Calculated properties

DFT (PBEsol) run on In3Ga4P2As5 (space group #8) finished: theoretical energy gap = 0.24 eV